DFT results

Task: estimate the r²SCAN+rVV10 with HSE06 band edges result for Fm-3m BaTe(100) on Fm-3m YN(100).
Answer: valence offset (film less substrate) -0.526 eV and conduction offset (film less substrate) 0.453 eV

Task: estimate the r²SCAN+rVV10 with HSE06 band edges result for P6_3mc AlN(10-10)/P3_221 SiO2(10-10), coincidence cell 2.
Answer: valence offset (film less substrate) 1.92 eV and conduction offset (film less substrate) -0.296 eV

Q: What does r²SCAN+rVV10 with HSE06 band edges give for P21/m ZrS3(001) on F-43m GaAs(110)?
A: The valence offset (film less substrate) is -1.23 eV and the conduction offset (film less substrate) is -0.569 eV.

Task: estimate the r²SCAN+rVV10 with HSE06 band edges result for F-43m CuI(110)/Fm-3m HfO2(110).
Answer: valence offset (film less substrate) 3.46 eV and conduction offset (film less substrate) 0.586 eV

Task: estimate the r²SCAN+rVV10 with HSE06 band edges result for Fm-3m RbCl(110)/Pbam Ca2SnO4(101).
Answer: valence offset (film less substrate) -0.886 eV and conduction offset (film less substrate) 0.932 eV

Task: estimate the r²SCAN+rVV10 with HSE06 band edges result for Fm-3m BaO(100) on Cmc21 Rb2S3(010).
Answer: valence offset (film less substrate) 0.0942 eV and conduction offset (film less substrate) 0.926 eV

Task: estimate the r²SCAN+rVV10 with HSE06 band edges result for P63mc CdS(11-20) on I-42d CuBSe2(110).
Answer: valence offset (film less substrate) -1.13 eV and conduction offset (film less substrate) -1.29 eV

Task: estimate the r²SCAN+rVV10 with HSE06 band edges result for Fm-3m Tl2PtCl6(111)/Fm-3m BaF2(111).
Answer: valence offset (film less substrate) 1.85 eV and conduction offset (film less substrate) -4.43 eV

Q: What does r²SCAN+rVV10 with HSE06 band edges give for R-3m KErS2(10-14)/R3m InGaZnO4(11-20) (remark: 4f levels left out)?
A: The valence offset (film less substrate) is 0.980 eV and the conduction offset (film less substrate) is 1.19 eV.

Task: estimate the r²SCAN+rVV10 with HSE06 band edges result for Fm-3m KCl(100) on Pca21 ZrO2(100).
Answer: valence offset (film less substrate) -0.169 eV and conduction offset (film less substrate) 0.924 eV

Task: estimate the r²SCAN+rVV10 with HSE06 band edges result for Fm-3m BaF2(111)/P-3m1 CaI2(0001).
Answer: valence offset (film less substrate) -2.01 eV and conduction offset (film less substrate) 2.55 eV

Task: estimate the r²SCAN+rVV10 with HSE06 band edges result for Fm-3m CaSe(100) on Pmmm KAuO2(010).
Answer: valence offset (film less substrate) -0.491 eV and conduction offset (film less substrate) -0.545 eV

Task: estimate the r²SCAN+rVV10 with HSE06 band edges result for R-3m NaTmS2(0001)/P4_2/mnm TiO2(110) (remark: 4f levels left out).
Answer: valence offset (film less substrate) 2.58 eV and conduction offset (film less substrate) 2.37 eV

Q: What does r²SCAN+rVV10 with HSE06 band edges give for F-43m AlSb(110)/P-3m1 MgAl2C2(10-11), coincidence cell 3?
A: The valence offset (film less substrate) is -0.0117 eV and the conduction offset (film less substrate) is -0.984 eV.

Q: What does r²SCAN+rVV10 with HSE06 band edges give for Fm-3m Ar(100)/R-3c InBO3(10-14)?
A: The valence offset (film less substrate) is -2.81 eV and the conduction offset (film less substrate) is 2.84 eV.

Q: What does r²SCAN+rVV10 with HSE06 band edges give for Fm-3m LiI(100) on P63/mmc InGaO3(11-20)?
A: The valence offset (film less substrate) is 1.34 eV and the conduction offset (film less substrate) is 3.01 eV.

Q: What does r²SCAN+rVV10 with HSE06 band edges give for F-43m ZnS(110)/Pnma GdAlO3(001) (remark: 4f levels left out)?
A: The valence offset (film less substrate) is 1.81 eV and the conduction offset (film less substrate) is -1.62 eV.

Task: estimate the r²SCAN+rVV10 with HSE06 band edges result for Fm-3m BaF2(110) on P-4m2 CdZnTe2(100) [zincblende (110)], fit 3.
Answer: valence offset (film less substrate) -4.34 eV and conduction offset (film less substrate) 2.97 eV

Task: estimate the r²SCAN+rVV10 with HSE06 band edges result for Fddd InOF(100)/F-43m SiGe(110).
Answer: valence offset (film less substrate) -3.51 eV and conduction offset (film less substrate) -1.37 eV

Q: What does r²SCAN+rVV10 with HSE06 band edges give for C2/m Ga2O3(100) on Pbam PbZrO3(001)?
A: The valence offset (film less substrate) is -1.22 eV and the conduction offset (film less substrate) is -0.586 eV.

Q: What does r²SCAN+rVV10 with HSE06 band edges give for Fm-3m KF(100) on F-43m AlAs(100)?
A: The valence offset (film less substrate) is -3.73 eV and the conduction offset (film less substrate) is 2.69 eV.

Task: estimate the r²SCAN+rVV10 with HSE06 band edges result for Pnma SrGd2O4(100)/I4_1/amd HfSiO4(100) (remark: 4f levels left out).
Answer: valence offset (film less substrate) 1.32 eV and conduction offset (film less substrate) -0.883 eV

Q: What does r²SCAN+rVV10 with HSE06 band edges give for Pnma YF3(010)/Fd-3m La2Hf2O7(110)?
A: The valence offset (film less substrate) is -3.37 eV and the conduction offset (film less substrate) is 1.04 eV.

Task: estimate the r²SCAN+rVV10 with HSE06 band edges result for F-43m InSb(110) on R3m BaTiO3(11-20).
Answer: valence offset (film less substrate) 3.13 eV and conduction offset (film less substrate) -0.451 eV

Task: estimate the r²SCAN+rVV10 with HSE06 band edges result for Pn-3m Cu2O(110) on F-43m SiC(110).
Answer: valence offset (film less substrate) 0.665 eV and conduction offset (film less substrate) 0.393 eV

Task: estimate the r²SCAN+rVV10 with HSE06 band edges result for F-43m CuCl(100)/I-42m Ag2ZnSnS4(001).
Answer: valence offset (film less substrate) 0.558 eV and conduction offset (film less substrate) 1.60 eV

Task: estimate the r²SCAN+rVV10 with HSE06 band edges result for Pnma LaLuO3(100)/P2_13 ZrOS(110).
Answer: valence offset (film less substrate) -1.19 eV and conduction offset (film less substrate) 1.89 eV

Q: What does r²SCAN+rVV10 with HSE06 band edges give for Fm-3m CaO(100)/F-43m BN(100), coincidence cell 2?
A: The valence offset (film less substrate) is -1.13 eV and the conduction offset (film less substrate) is -1.61 eV.

Q: What does r²SCAN+rVV10 with HSE06 band edges give for P6_3/m Ba4Ta2O9(10-10)/F-43m BeS(110)?
A: The valence offset (film less substrate) is 2.33 eV and the conduction offset (film less substrate) is 3.85 eV.

Q: What does r²SCAN+rVV10 with HSE06 band edges give for P-3m1 MgCl2(0001)/R-3m KPrO2(0001) (remark: 4f levels left out)?
A: The valence offset (film less substrate) is -6.09 eV and the conduction offset (film less substrate) is -4.12 eV.

Task: estimate the r²SCAN+rVV10 with HSE06 band edges result for F-43m ScPdSb(110)/I-42m Cu2HgGeS4(110).
Answer: valence offset (film less substrate) 0.810 eV and conduction offset (film less substrate) 0.127 eV

Task: estimate the r²SCAN+rVV10 with HSE06 band edges result for P-3m1 HfS2(0001)/F-43m CdTe(110).
Answer: valence offset (film less substrate) -1.25 eV and conduction offset (film less substrate) -0.699 eV